Simulation summary

We ran PBE on MgZn3O4 [Amm2] (-3% uniaxial strain along [010]) (remark: without LO-TO splitting) and found that its top zone-centre optical mode is 561 1/cm.